Compound	Symmetry	System	Theory	Remark	Result
alpha-quartz O₂Si	P3₂21, trigonal	Hᵢ center, charge -1, atom: Si with 1 H at 1.51 Å and 4 O at 1.67 to 1.75 Å, 1.5 Å from the defect	DFT-r2SCAN	-	net Bader charge on Si in the ground state 3.15 e; change in Si Bader charge relative to the perfect crystal -0.08 e
amorphous Si3N4 with 4.3 NH2 and 4.3 NH per nm²	-	surface Si atom (bonded to 4 N, and to N of the adsorbate; 1.7 Å below the adsorbate-free surface's top heavy atom) beside intact adsorbed N2H4, coverage 0.86 per nm²	r2SCAN on r2SCAN+rVV10 geometries	one small patch, and a learned potential made the glass; the surface is metastable, as it has a lower form	Si Bader charge (ground state) 3.06 e; final-state Bader charge of Si, including the core-hole charge 2.88 e
pristine (010) facet of Pnma NiSi (smallest lattice constant b)	-	surface Si atom (bonded to 4 Ni and Si, and to F of the adsorbate; 0.2 Å above the adsorbate-free surface's top heavy atom) beside reacted SiF2 (split into FSi (on Ni and Si) and F (on Si)), coverage = 0.89/nm2	r2SCAN on r2SCAN+rVV10 geometries	the thin slab distorts; the surface is metastable, as it has a lower form; other products may be lower	Si Bader charge (ground state) 1.15 e; final-state Bader charge of Si, including the core-hole charge 0.47 e
bare C54-TiSi2(001)	-	surface Si atom (bonded to 4 Ti, and to Ta of the adsorbate; 0.1 Å above the adsorbate-free surface's top heavy atom) beside reacted Ta(NMe2)5 (split into C8H24N4Ta (on Si and Ti) and C2H6N (on Ti)), coverage 0.64 per nm²	r2SCAN on r2SCAN+rVV10 geometries	the thin slab distorts; the surface is metastable, as it has a lower form; other products may be lower	Si Bader charge (ground state) -0.68 e; final-state Bader charge of Si, including the core-hole charge -1.13 e
H/Si(100)-(2×1) (1 ML, one H per dimer atom)	-	surface Si atom (bonded to 3 Si, and to Si of the adsorbate; level with the adsorbate-free surface's top heavy atom) beside the adsorbed product of the step Si-H* + SiCl4 → Si-SiCl3* + HCl, coverage = 0.85/nm2	r2SCAN on r2SCAN+rVV10 geometries	the product may have lower forms	Si Bader charge (ground state) 0.15 e; final-state Bader charge of Si, including the core-hole charge -1.48 e
uncovered (111) face of CoSi₂ with a terminal silicon–cobalt–silicon trilayer	-	surface Si atom (bonded to 3 Co and 3 Si, and to Cl of the adsorbate; 0.1 Å below the adsorbate-free surface's top heavy atom) beside reacted SiMeCl3 (split into CH3Cl2Si (on Co and Si) and Cl (on Co and Si)), coverage = 0.91/nm2	r2SCAN on r2SCAN+rVV10 geometries	other products may be lower	Si Bader charge (ground state) 0.91 e; final-state Bader charge of Si, including the core-hole charge -0.03 e
Mo	Im-3m, cubic	Si_Mo at the unstable stacking fault along the 1/2[1-11] slip path on (110)	DFT-r2SCAN	-	Bader charge on Si at the site closest to the fault plane -0.58 e; nearest-neighbour distance of Si at the site closest to the fault plane 2.652 Å; net atomic charge of Si from Bader analysis, far from the fault -0.56 e; Si nearest-neighbour distance far from the fault plane 2.733 Å; relaxation volume far from the fault -3.4 Å³
bare α-Al2O3(0001)	-	Si atom (bonded to N and 3 C; one of 2 alike) of intact adsorbed SiMe3(NHSiMe3), coverage 0.73 per nm²	r2SCAN on r2SCAN+rVV10 geometries	-	Si Bader charge (ground state) 2.84 e; final-state Bader charge of Si, including the core-hole charge 2.00 e; adsorbate Bader electron gain in the core-hole state (overstates charge transfer) 0.08; highest minus lowest initial-state Si 2p3/2 core-level shift (CLS) among like atoms 0.17 eV
4H-CSi	-	nearest-neighbor Ge(Si)–V(C) pair, 4H polytype, charge +2, on the C site with 4 Si at 1.89 Å and the Si site with 4 C at 1.89 to 1.90 Å, atom: Si with 3 C at 1.85 Å, 2.0 Å from the defect	DFT-r2SCAN	the vacancy's electrons may be shared out unevenly	net Bader charge on Si in the ground state 2.31 e; change in Si Bader charge relative to the perfect crystal -0.45 e
0.25 ML O(hcp)/Ru(0001)-(2×2)	-	Si atom (in Cl2Si; bonded to 2 Cl, and to O and Ru of the surface) of reacted SiCl4 (split into Cl2Si (on O and Ru) and 2 × Cl (on Ru)), coverage = 0.99/nm2	r2SCAN on r2SCAN+rVV10 geometries	other products may be lower	Si Bader charge (ground state) 2.26 e; final-state Bader charge of Si, including the core-hole charge 1.65 e; adsorbate Bader electron gain in the core-hole state (overstates charge transfer) 1.20
Si₀.₅Ge₀.₅(100) with all dimers as OH–Si–Ge–H, alternating in orientation along the row	-	surface Si atom (bonded to 3 Ge, and to O of the adsorbate; 2.8 Å below the adsorbate-free surface's top heavy atom) beside reacted H2O2 (split into O (on Si), OH (on Si) and H2O (with OH from the slab, with no bond to the surface)), coverage = 0.82/nm2	r2SCAN on r2SCAN+rVV10 geometries	one random arrangement of the alloy; other products may be lower	Si Bader charge (ground state) 1.14 e; final-state Bader charge of Si, including the core-hole charge 0.38 e
zircon-type HfO₄Si	-	La(Hf) center, charge -1, atom: Si with 4 O at 1.61 to 1.63 Å, 3.1 Å from the defect	DFT-r2SCAN	-	net Bader charge on Si in the ground state 3.19 e; change in Si Bader charge relative to the perfect crystal 0.00 e